When gaseous HfEtCl2 (name: dichloro(ethyl)hafnium) is calculated with G0W0@ωB97X-D3(BJ)//ωB97X-D3(BJ) (remark: not checked against measurements), the electron binding energy of occupied level 1, numbered downward from the highest with degenerate levels taken together is 7.5 eV, the electron binding energy of occupied level 2, numbered downward from the highest with degenerate levels taken together is 9.8 eV, the electron binding energy of occupied level 3, numbered downward from the highest with degenerate levels taken together is 12.0 eV, the electron binding energy of occupied level 4, numbered downward from the highest with degenerate levels taken together is 12.2 eV, the electron binding energy of occupied level 5, numbered downward from the highest with degenerate levels taken together is 12.7 eV and the electron binding energy of occupied level 6, numbered downward from the highest with degenerate levels taken together is 12.8 eV.